First-principles data

A Zn atom (bonded to 4 O and 1 H; to 4 O without the defect; 1.81 Å from the defect) at an O vacancy holding two H (charge 0; as two H on metals; the missing O was bonded to 3 In and 1 Ga; nearest metals Ga at 1.9 Å, In at 2.3 Å, In at 2.4 Å, In at 2.8 Å and In at 3.6 Å) in low-density a-InGaZnO₄ model with ρ = 5.53 g·cm⁻³ was studied in r2SCAN (remark: not checked against measurements; a learned potential made the glass; includes a lasting rearrangement of the glass; with the core hole its sign may differ), where its initial-state Zn 1s binding-energy shift (relative to its element's mean in the defect-free film) equals -0.23 eV and its initial-state Zn 1s binding-energy shift (relative to the same atom without the defect) equals 0.09 eV.